Simulation summary

LDA run on hexagonal LuCo₄B (P6/mmm, hexagonal) finished: D(E) averaged from about 0.4 eV below to about 0.4 eV above EF = 1.199 states/eV per atom, spin polarization near EF = -41.03 %, maximum local spin moment = 1.371 μ_B
PBEsol run on monoclinic Mn₃Co₂Ni₇ (P2/m, monoclinic), -0.8% biaxial strain parallel to (001) finished: D(E) averaged from about 0.4 eV below to about 0.4 eV above EF = 1.274 states/eV per atom, spin polarization near EF = 22.60 %, maximum local spin moment = 2.692 μ_B, strain-induced change in total energy = 1.808 meV atom⁻¹, average in-plane stress (σxx + σyy)/2 (tensile > 0) = -3.552 GPa
PBE run on trigonal HfZr₃Ru₂N₆ (P-3m1, trigonal) finished: D(E) averaged from about 0.4 eV below to about 0.4 eV above EF = 0.444 states/eV per atom
PBEsol run on trigonal Hf₄MoTa₅Si₆ (P3, trigonal) (remark: doubtful: the average over energy may be far from the value at the Fermi level itself, and can even change the other way) finished: D(E) averaged from about 0.4 eV below to about 0.4 eV above EF = 0.662 states/eV per atom
PBE run on rhombohedral LaNi₃ (R-3m, rhombohedral), (0001) biaxial strain, ε∥ = +1%, ε⊥ = 0 (remark: doubtful) finished: D(E) averaged from about 0.4 eV below to about 0.4 eV above EF = 0.854 states/eV per atom
PBE run on trigonal Mo₃NbS₄Se₄ (P3m1, trigonal) finished: D(E) averaged from about 0.4 eV below to about 0.4 eV above EF = 0.199 states/eV per atom
r2SCAN run on cubic dititanium carbide, +1.6% biaxial strain parallel to (110) finished: D(E) averaged from about 0.4 eV below to about 0.4 eV above EF = 0.471 states/eV per atom
LDA run on La2Zn17 (R-3m), +2.25% uniaxial strain along [1-100] finished: D(E) averaged from about 0.4 eV below to about 0.4 eV above EF = 0.265 states/eV per atom
r2SCAN+rVV10 run on monoclinic W₃MoS₄Te₄ (Pm, monoclinic), +3% uniaxial deformation along [010], cell otherwise fixed finished: D(E) averaged from about 0.4 eV below to about 0.4 eV above EF = 0.270 states/eV per atom
SCAN run on GeGa4Te7 (P-3m1) finished: D(E) averaged from about 0.4 eV below to about 0.4 eV above EF = 0.410 states/eV per atom
PBE run on orthorhombic Os₂B₃C (Pmn2₁, orthorhombic) finished: D(E) averaged from about 0.4 eV below to about 0.4 eV above EF = 0.374 states/eV per atom
PBEsol run on orthorhombic MnFeNi₂ (Imm2, orthorhombic), +1% biaxial strain parallel to (100) finished: D(E) averaged from about 0.4 eV below to about 0.4 eV above EF = 1.373 states/eV per atom, maximum local spin moment = 2.357 μ_B, strain-induced change in total energy = 1.648 meV atom⁻¹, average in-plane stress (σxx + σyy)/2 (tensile > 0) = 2.376 GPa